Q: What does hybrid DFT (HSE06) give for the point defect Fᵢ in a-Al₃NO₃ (mean over sites, Fermi level at the valence band's top, against F2 molecules) (remark: this method failed its lab check in oxides; a learned potential made the glass; the carrier often lies away from the defect)?
A: The formation energy in charge state 0 is -1.99 eV.